When the CuInSnS$_{4}$ thiospinel (101) surface (space group Imma, #74) is calculated with r2SCAN+rVV10, the γ$_{surf}$ is 0.65 J/m².
We ran r2SCAN+rVV10 on the PbLa$_{2}$S$_{4}$ (100) surface (space group I$\bar{4}$2d, #122) (remark: may be polar) and found that its γ$_{surf}$ is 0.92 J/m².
When a (100)-oriented surface of Au$_{9}$Si$_{2}$O$_{8}$(NO$_{3}$) (space group P1, #1) is calculated with r2SCAN, the γ$_{surf}$ is 0.37 J/m².
We ran r2SCAN on the BaNd$_{2}$S$_{4}$ (302) surface (space group Pnma, #62) and found that its γ$_{surf}$ is 0.72 J/m².
When the K$_{2}$ZnSnTe$_{4}$ (211) surface (space group I$\bar{4}$2m, #121) is calculated with r2SCAN+rVV10, the γ$_{surf}$ is 0.40 J/m².
We ran r2SCAN+rVV10 on the ordered K$_{0.5}$Na$_{1.5}$Ga$_{2}$Se$_{3}$ (10$\bar{1}$) surface (space group C2/m, #12) and found that its γ$_{surf}$ is 0.45 J/m².
When the K$_{2}$ThO$_{3}$ (101) surface (space group C2/c, #15) is calculated with r2SCAN+rVV10, the γ$_{surf}$ is 0.67 J/m².
When the La$_{2}$RhAl$_{4}$Ge$_{2}$ (001) surface (space group I4/mmm, #139) is calculated with r2SCAN, the γ$_{surf}$ is 0.61 J/m².